DFT results

According to PBEsol+SOC, MgCuNi2C [P4/mmm] has a N(E) within ~0.2 eV of E_F of 0.513 states/eV per atom.

According to r²SCAN, WSi [P213] has a N(E) within ~0.2 eV of E_F of 0.543 states/eV per atom.